First-principles data

According to ωB97X-D3(BJ), the gas-phase abstraction reaction of O atoms with GeH₄ to give GeH₃ and OH has a d(O–H) of the new bond in the second product of 0.98 Å, a Mayer bond order of the second product's new oxygen–hydrogen bond of 0.99 and a Hirshfeld atomic charge of O in the second reaction product of -0.17 e.
According to ωB97X-D3(BJ), the reactant complex of the gas-phase oxidative addition Ir(Me-amd)(CO)2 + H2O → IrH(Me-amd)(OH)(CO)2 (singlet; Me-amd: N,N'-dimethylacetamidinate) has an interatomic distance R(O-H) for the bond cleaved during the reaction of 0.97 Å, a Mayer bond order of the O–H bond broken in the reaction of 0.95, a r(Ir–O) for the bond made in the reaction of 3.39 Å, a Mayer bond order (MBO) of the Ir–O bond created during the reaction of 0.00, a r(Ir–H) for the bond made in the reaction of 2.49 Å and a Mayer bond order (MBO) of the Ir–H bond created during the reaction of 0.10.